DFT results

bare Rh(111), surface Rh atom (bonded to 9 Rh, and to Cl of the adsorbate; level with the adsorbate-free surface's top heavy atom; one of 3 alike) beside the adsorbed product of the step HfCl4 → HfCl3* + Cl*, coverage 1.01 per nm²
functional: r²SCAN+rVV10
remark: the product may have lower forms
minimum bond distance r<sub>min</sub>(Rh–Rh): 2.63 Å
upper end of the Rh–Rh bond-length range: 2.74 Å
Rh–Cl(ads) bond length: 2.43 Å